Crystal & Space group & System & Theory & Remark & Result \\
\hline
PdSrSi$_3$ & I4mm & tin replacing silicon (5-fold site), 1 out of 27 & AM05 & - & D(E) averaged from about 0.4 eV below to about 0.4 eV above E$_F$ 0.335 states/eV per atom \\
Ta3Ni2 & I4/mmm & (110) surface, 4.5 Å film & hybrid DFT (HSE06) & - & D(E) averaged from about 0.2 eV below to about 0.2 eV above E$_F$ 0.799 states/eV per atom \\
ordered HfS$_{1.5}$Se$_{0.5}$ & - & neutral hafnium vacancy (next to 3 S and 3 Se) in a sheet, supercell size: 36 atoms & r²SCAN+rVV10 & doubtful & vacuum work function 6.5 eV \\
RhCu4Zn5 & P4/mmm & (101) surface, 11.6 Å film & PET-MAD-S 1.6 (machine-learned potential) & - & surface energy σ 1.7 J/m² \\